DFT results

formula	symmetry	system	theory	enthalpy relative to the fcc structure [meV/atom]
Xe	P63/mmc	at 4 GPa	r2SCAN+rVV10	-0.19